Simulation summary

Compound	Space group	Functional	Result
Sr3In7Ga2	Cmmm	r²SCAN	real part of the dielectric function at 633 nm -6.1; imaginary part of the dielectric function at 633 nm 25
DyNi10Si2	P4/nmm	r²SCAN	average Bader volume of Dy 14.2 Å³; average Bader volume of Ni 11.6 Å³; average Bader volume of Si 10.9 Å³
Rb2NiBr4Cl2	I4/mmm	r²SCAN+U+rVV10	bare intraband plasma frequency ħω_p 1.95 eV; lowest of the three principal unscreened plasma energies 0.58 eV; energy of the lowest-lying plasmon 1.59 eV; energy width of the transparent range above the plasmon 0.44 eV; absorptance averaged over the solar spectrum in the opaque limit 73 %; daylight transmittance of a 10 nm film 83 %
VCoPd6	P4/mmm	r²SCAN	elastic constant C11 230 GPa; elastic constant C12 161 GPa; elastic constant C13 158 GPa; elastic constant C33 231 GPa; elastic constant C44 91.6 GPa; elastic constant C66 105 GPa